Calculated properties

PBEsol ΔSCF on r²SCAN geometries run on monoclinic ZrO2 (P21/c), Cl on O's site next to Sc on Zr's site, charge +2, on the O site with 3 Zr at 2.05 to 2.16 Å, atom: Cl with 2 O at 1.73 to 2.25 Å, 1 Sc at 2.45 Å and 4 Zr at 2.69 to 3.25 Å, part of the defect (remark: such values missed their lab check, which had only other elements) finished: Cl 2p binding energy minus that of chlorine substituting for oxygen in charge state +1 = 1.88 eV